Calculated properties

RPBE//r2SCAN+rVV10 run on (001) surface of anatase TiO2, initially clean, following adsorption of 7.0 HF nm⁻², removal of one surface atom as H2O(g), simulation cell with a 1.28 nm² cross-section parallel to the surface (remark: not checked against measurements; a rebuilt layer, which a real surface needn't reach; an upper bound; the starting surface has a lower form) finished: lowest removal energy found among the sites, with any ligands supplied by the surface = 0.41 eV
HSE06//r2SCAN+rVV10 run on 4H-SiC(000-1) with one H on each top C atom, after adsorbing 6.1 HCl per nm², removal of one surface atom as CCl4(g), simulation cell with a 0.98 nm² cross-section parallel to the surface (remark: not checked against measurements; a rebuilt layer, which a real surface needn't reach; an upper bound; on the hexagonally stacked one of this polytype's two terraces) finished: lowest removal energy found among the sites, with any ligands supplied by the surface = 9.55 eV